Computed values

crystal	symmetry	system	functional	remark	formation energy (EF = Eg/2) [eV]
alpha-Bi2O2(SeO3)	Aem2	Zr on Bi's site, site 8d at 0.11 0.09 0.47, in the growth that favours it most	r2SCAN+rVV10 with HSE06 band edges	further charges may be stable	0.76